| compound | method | d(Ir-H) for the reacting bond of reactant 1 [Å] | Mayer bond order of the first reactant's reacting iridium–hydrogen bond | Hirshfeld stockholder charge of the first reactant's iridium atom [e] |
|---|---|---|---|---|
| IrH(CO)₄ + NH₂ → Ir(CO)₄ + NH₃ (abstraction, gas phase) | ωB97X-D3(BJ) | 1.62 | 0.76 | -0.02 |